Crystal; Symmetry; System; Method; Remark; Result
SiGeN2O; P21; -; LDA; doubtful; hole mass (harmonic mean over directions) 1.917 m_e
Ba2BiO6Ta; #148; +2% axial strain along [0001] at fixed cross-section; optB88-vdW; -; "hole mass (harmonic mean over directions) 0.443 m_e; energy relative to the unstrained cell 3.608 meV/atom; uniaxial stress, positive in tension 3.440 GPa"
Al2GaInO6; #146; +2% (0001) biaxial strain, out-of-plane dimension fixed; GGA-PBE; doubtful; hole mass (harmonic mean over directions) 1.826 m_e
AlAsInP; #160; -; AM05; -; hole mass (harmonic mean over directions) 0.156 m_e
silver dithionate; #11; -; PBEsol+U+D3; doubtful; hole mass (harmonic mean over directions) 1.884 m_e
ClCsIK; #123; at 2 GPa; WC; doubtful; hole mass (harmonic mean over directions) 0.785 m_e
rhombohedral barium metatitanate; #160; (0001) biaxial strain, ε = +2.4%; LDA; -; "hole mass (harmonic mean over directions) 1.268 m_e; energy relative to the unstrained cell 14.43 meV/atom; mean in-plane stress, positive in tension 7.698 GPa"
lanthanum orthotantalate; #36; (001) biaxial strain, ε = -1.2%; GGA-PBE; doubtful; hole mass (harmonic mean over directions) 2.485 m_e